formula & system & functional & mean bond length ⟨P–O_oxo⟩ [Å] & ⟨r(P–OOH)⟩ [Å] & average hydrogen-bond number ⟨NHB⟩ (donor: solute, acceptor: outer waters) & average number of HBs accepted from the outer solvating waters \\
\hline
aqueous [PO3(OH)]²⁻ & tetrahedral, singlet & B3LYP-D4/C-PCM with 12 explicit outer waters & 1.531 & 1.618 & 1 & 8.7 \\